DFT results

When rock-salt gallium nitride is calculated with DFT (PBEsol) (remark: doubtful: it includes the strain energy of another functional's geometry), the energy relative to wurtzite is 436.0 meV atom⁻¹.

We ran DFT (PBEsol) on h-BN [P63/mmc] (started as P63/mmc) (remark: doubtful: it includes the strain energy of another functional's geometry) and found that its energy relative to wurtzite is 17.37 meV atom⁻¹.

When gallium arsenide (GaAs) is calculated with PW91, the energy relative to wurtzite is -13.03 meV atom⁻¹.

We ran PET-OMat-S (machine-learned potential) on aluminum nitride (AlN) [P-6m2, no. 187] and found that its energy relative to wurtzite is 781.4 meV atom⁻¹.

We ran GFN1-xTB (tight binding) on aluminum phosphide (AlP) [P-6m2, no. 187] and found that its energy relative to wurtzite is 324.1 meV atom⁻¹.

When wurtzite magnesium telluride (relaxed from Cmc2_1) is calculated with DFT (PBE), the energy relative to wurtzite is 0.00 meV atom⁻¹.

When zinc-blende cadmium selenide is calculated with DFT (PBE), the energy relative to wurtzite is -1.32 meV atom⁻¹.

We ran r2SCAN meta-GGA on rock-salt zinc oxide [Fm-3m, no. 225] (remark: doubtful: it includes the strain energy of another functional's geometry) and found that its energy relative to wurtzite is 92.33 meV atom⁻¹.

When MgO [Fm-3m] is calculated with DFT (PBE), the energy relative to wurtzite is -72.02 meV atom⁻¹.

When BP [Fm-3m] is calculated with rSCAN (remark: doubtful: it includes the strain energy of another functional's geometry), the energy relative to wurtzite is 1193 meV atom⁻¹.

When wurtzite cadmium telluride [P6_3mc, no. 186] (relaxed from Cmc2_1) is calculated with DFT-LDA (remark: doubtful: it includes the strain energy of another functional's geometry), the energy relative to wurtzite is 0.03 meV atom⁻¹.

We ran SevenNet-0 (machine-learned potential) on rock-salt CdS [Fm-3m] (remark: doubtful: it includes the strain energy of another functional's geometry) and found that its energy relative to wurtzite is 128.3 meV atom⁻¹.

When zinc telluride (ZnTe) [R3m, no. 160] is calculated with r2SCAN meta-GGA, the energy relative to wurtzite is -4.45 meV atom⁻¹.

We ran GFN1-xTB (tight binding) on zinc-blende copper(I) chloride [F-43m, no. 216] (R3m before relaxation) and found that its energy relative to wurtzite is -5.03 meV atom⁻¹.

When indium nitride (InN) [P-6m2, no. 187] is calculated with r2SCAN+rVV10, the energy relative to wurtzite is 374.6 meV atom⁻¹.

We ran Tersoff (force field) on zinc-blende beryllium oxide and found that its energy relative to wurtzite is 0.00 meV atom⁻¹.

We ran DFT (PBEsol) on zinc-blende NbN [F-43m] (remark: doubtful: it includes the strain energy of another functional's geometry) and found that its energy relative to wurtzite is 45.96 meV atom⁻¹.

When 4H-zinc sulfide (starting from P63mc structure 1) is calculated with r2SCAN meta-GGA (remark: doubtful: it includes the strain energy of another functional's geometry), the energy relative to wurtzite is -1.11 meV atom⁻¹.

When zinc-blende beryllium selenide [F-43m, no. 216] is calculated with revPBE+D3(BJ), the energy relative to wurtzite is -7.71 meV atom⁻¹.

We ran WC on indium antimonide (InSb) (remark: doubtful: it includes the strain energy of another functional's geometry) and found that its energy relative to wurtzite is -11.59 meV atom⁻¹.